When trigonal CaVZnF6 [P312] (+3.6% isotropic strain within the (0001) plane) is calculated with DFT-PBEsol, the net magnetic moment μ is 0.33 μB/atom.